Simulation summary

With rev-vdW-DF2, we obtain for Rh_4 cluster on the clean m-WO3(001) surface (lowest-energy structure found, unreacted with the surface) (remark: the same calculation in r2SCAN+rVV10 missed its lab check; an atom lies within the surface) an energy required to detach a single atom from the cluster onto the bare surface as an isolated adatom of 1.31 eV. With DFT-PBEsol, we obtain for iron cluster (n = 3) on a bare GaAs(110) substrate (lowest-energy structure found, unreacted with the surface) (remark: the same calculation in r2SCAN+rVV10 missed its lab check; an atom lies within the surface; rests on an intact structure that is metastable against reacting with the surface; its magnetic state differs between methods) an energy required to detach a single atom from the cluster onto the bare surface as an isolated adatom of 1.45 eV. Calculations on a 5-atom Cu cluster on the clean Si0.5Ge0.5(100) surface with a p(2x2) buckled-dimer reconstruction (lowest-energy structure found, unreacted with the surface) with rev-vdW-DF2 (remark: the same calculation in r2SCAN+rVV10 missed its lab check; an atom lies within the surface; includes a change of depth between the clusters; rests on an intact structure that is metastable against reacting with the surface) yield an energy required to detach a single atom from the cluster onto the bare surface as an isolated adatom of 0.49 eV and a ΔE of fission into supported clusters of size 3 and 2 of 0.48 eV.